DFT-r2SCAN gives ScMgPd2 [Fm-3m] a formation enthalpy of -0.83 eV atom⁻¹.
DFT-r2SCAN predicts that SrC2O4·H2O [#2] has a formation enthalpy of -1.69 eV atom⁻¹.
DFT-r2SCAN gives La3Ni2Ag2Si4 [#71] a formation enthalpy of -0.67 eV atom⁻¹.
r2SCAN+U gives Ag2MnHCl6 [#58] a formation enthalpy of -0.83 eV atom⁻¹.
DFT-r2SCAN predicts that Sc2HfCu4Ge4 [#71] has a formation enthalpy of -0.55 eV atom⁻¹.
DFT-r2SCAN predicts that La2Zn [#123] has a formation enthalpy of -0.23 eV atom⁻¹.
DFT-r2SCAN predicts that Zr3TaRu4 [#166] has a formation enthalpy of -0.63 eV atom⁻¹.
DFT-r2SCAN predicts that Na2CuPt2O6 [#12] has a formation enthalpy of -1.05 eV atom⁻¹.
DFT-r2SCAN gives TiCoIr2 [#123] a formation enthalpy of -0.60 eV atom⁻¹.
DFT-r2SCAN predicts that Ti6NbMn2 [#12] has a formation enthalpy of -0.03 eV atom⁻¹.
r2SCAN+U predicts that spinel ZnCo2O4 has a formation enthalpy of -1.44 eV atom⁻¹.
r2SCAN+rVV10 gives Cs2RbAg3P2 [#166] a formation enthalpy of -0.38 eV atom⁻¹.